compound, space group, case, theory, remark, result
tetragonal In3Pd12Co, "P4/mmm, no. 123", "neutral V_Pd (site 3 of 5), supercell size: 32 atoms", PBEsol, -, mean radial displacement of the defect's first coordination shell (positive outward) -0.024 Å; largest displacement of a host atom 0.042 Å
trigonal Sn8InCuAu6, "P-3m1, no. 164", "Bi_Sn (site 2 of 4), 1-in-24 replacement", r2SCAN, doubtful, DOS within ~0.4 eV of EF 0.338 states/eV per atom
hexagonal IrLa, "P63/mmc, no. 194", "(10-10) surface, slab thickness = 11.5 Å", r2SCAN, -, DOS within ~0.2 eV of EF 0.509 states/eV per atom
ZrPd2Si2, Cmc21, "(010) surface, 22.4 Å film", HSE06, -, theoretical Eg 0.00 eV
BaSi2, Pnma, "Cd substituting for Si (site 1 of 3), 1 in 16", PBEsol, -, theoretical energy separation between the highest filled and lowest empty states 0.182 eV
tetragonal HgNa2Se2, "I4/mmm, no. 139", "(100) surface, slab thickness = 10.6 Å", PBEsol, -, E_surf 0.39 J m-2
tetragonal Ni5SiSe2, "I4/mmm, no. 139", "isolated sheet, 3L", HSE06+D3(BJ), -, workfunction 4.90 eV
K6Na6Pt6SbTe11, Cm, -, r2SCAN+rVV10, -, largest local magnetic moment (spin contribution) 0.242 μ_B
triclinic Sn2Pb2SeTe3, "P1, no. 1", "Sb_Se, 1-in-4 replacement", HSE06, -, theoretical widest band gap in the vicinity of the Fermi level 0.333 eV; theoretical energy separation between the highest filled and lowest empty states 0.000 eV
Ge3SSeTe, Cm, "(010) surface, 5.9 Å film", HSE06, -, VBM depth below vacuum 4.93 eV
triclinic Al3Ru5Ta2, "P-1, no. 2", "Hg_Al (site 1 of 2), 1-in-9 replacement", HSE06, -, energy of substitution 3.71 eV
RuCaO3, -, "thin (001)-oriented layer, ~8 Å thick, outermost O replaced by Se", HSE06, doubtful, workfunction 4.89 eV
rhombohedral AlAg6, "R-3, no. 148", "(11-20) surface, slab thickness = 11.3 Å", HSE06, doubtful: it includes the strain energy of another functional's geometry, E_surf 0.95 J m-2
orthorhombic PtSrTe, "Cmcm, no. 63", -, PBEsol, -, average volume per atom 25.7 A^3/atom
tetragonal Cu7Ag, "I4/mmm, no. 139", "(100) surface, slab thickness = 5.5 Å", HSE06, -, DOS within ~0.2 eV of EF 0.247 states/eV per atom
trigonal Zn2Cd4S5Se, "P3m1, no. 156", "neutral V_Cd (site 4 of 4), 36-atom cell, chemical potentials of the pure elements", BEEF-vdW, -, E_form 3.67 eV
BaAg4Zn4, I4/m, "(101) surface, 8.1 Å film", HSE06, -, workfunction 3.46 eV
orthorhombic Ti2HfGeO8, "Immm, no. 71", "(001) surface, slab thickness = 9.8 Å", r2SCAN, -, theoretical Eg 1.81 eV
Nb3Te2, I4/mmm, "neutral Nb-on-Te antisite, 25-atom cell, Te-rich", r2SCAN+rVV10, doubtful: it includes the strain energy of another functional's geometry, E_form 3.24 eV
Pd3ScCa2, -, "thin (101)-oriented layer, ca. 10 Å thick, in the ordered crystal's own setting, outermost Ca sites occupied by Li", PBEsol, -, workfunction 3.67 eV
CuAl2Se4, I-42m, "(101) surface, 9.5 Å film", r2SCAN, -, average nearest-neighbor distance 2.337 Å; z_max − z_min of the slab's atomic positions 8.917 Å; shortest interatomic contact 2.281 Å
rhombohedral AlPt2Y, "R-3m, no. 166", "neutral Al_Pt, 32-atom cell, chemical potentials of the pure elements", r2SCAN+SOC, doubtful: it includes the strain energy of another functional's geometry, E_form 0.99 eV
Ni4InSn6, I-42m, "(001) surface, 4.7 Å film", optB86b-vdW, -, workfunction 4.38 eV
monoclinic BaH4O2Br2, "C2/c, no. 15", "(001) surface, slab thickness = 3.8 Å", HSE12s, -, VBM depth below vacuum 7.21 eV
HfZr3N4, P4/mmm, "O substituting for N (next to 6 Zr), 1 in 16", GAM, doubtful: it includes the strain energy of another functional's geometry, energy of substitution -1.65 eV
BaHfP2, R-3m, "(11-20) surface, 9.7 Å film", LDA, -, DOS within ~0.2 eV of EF 0.273 states/eV per atom
YRuSi, P4/nmm, "neutral Si vacancy, 24-atom cell", HSE06, -, DOS within ~0.4 eV of EF 0.546 states/eV per atom
rhombohedral PtMn3Nb2, "R-3m, no. 166", "Ni_Pt, 1-in-4 replacement", SevenNet-0 (machine-learned potential), -, energy of substitution 0.62 eV
orthorhombic Ir6NbTi5, "Immm, no. 71", "neutral N_i, 24-atom cell, chemical potentials of the pure elements", r2SCAN, -, E_form -1.22 eV
AgAt, F-43m, "(110) surface, 14.1 Å film", r2SCAN, "doubtful: the cells may differ in a second way, such as a distortion that only some of them made, so their differences needn't come from the stated change", electron affinity (EA) 4.50 eV
hexagonal SnPdZr, "P63/mmc, no. 194", -, PBEsol, -, lowest q = 0 optical phonon frequency ν_opt (minus sign if imaginary) -41.62 cm^-1
delta-Ni2Al3, -, "Cu_Ni, 1-in-18 replacement", PET-OMat-S (machine-learned potential), -, energy of substitution 0.81 eV